When a suspended 0.77 nm diameter [111]-oriented nanowire of gold (Au) (Fm-3m) (19 atoms per unit cell, T = 300 K, transport along the wire axis) is calculated with DFT-r2SCAN (remark: not checked against measurements; partly reconstructed from the ideal cut), the ballistic-limit conductance (chemical potential shift Δμ = -0.2 eV) is 3.07 G₀, the ballistic-limit conductance (chemical potential shift Δμ = -0.1 eV) is 3.25 G₀, the ballistic-limit conductance (chemical potential shift Δμ = +0.1 eV) is 4.00 G₀ and the ballistic-limit conductance (chemical potential shift Δμ = +0.2 eV) is 4.46 G₀. We ran PBEsol on rescaled r²SCAN geometries on a suspended 0.8 nm diameter [110]-oriented nanowire of niobium arsenide (NbAs) (I4₁md) (longitudinal transport at 300 K, one 14-atom Nb₇As₇ unit per period) (remark: not checked against measurements; partly reconstructed from the ideal cut) and found that its ballistic Landauer conductance is 2.17 G₀, its ballistic conductance per unit cross-sectional area is 0.338 ×10¹⁵ S/m², its ballistic conductance per area normalized to the bulk value is 5.49 and its bulk-normalized conductivity (CRTA, same τ as bulk) is 3.56. We ran PBEsol + non-self-consistent spin-orbit coupling on rescaled r²SCAN geometries on a suspended 1.23 nm diameter [100]-oriented nanowire of iridium (Ir) (Fm-3m) (32 atoms per unit cell, T = 300 K, transport along the wire axis) (remark: not checked against measurements) and found that its ballistic-limit conductance (chemical potential shift Δμ = -0.2 eV) is 11.9 G₀, its ballistic-limit conductance (chemical potential shift Δμ = -0.1 eV) is 13.0 G₀, its ballistic-limit conductance (chemical potential shift Δμ = +0.1 eV) is 11.7 G₀ and its ballistic-limit conductance (chemical potential shift Δμ = +0.2 eV) is 12.5 G₀. When a free-standing 0.66 nm diameter [110] nanowire of CoAl (Pm-3m) (12 atoms per repeat, as Al6Co6, 300 K, current along the wire) is calculated with r²SCAN on rescaled PBEsol geometries (remark: not checked against measurements), the ballistic Landauer conductance is 2.35 G₀, the ballistic conductance per unit cross-sectional area is 0.539 ×10¹⁵ S/m², the ballistic conductance per area normalized to the bulk value is 1.42, the bulk-normalized conductivity (CRTA, same τ as bulk) is 1.25 and the majority-spin fraction of the ballistic conductance is 82 %.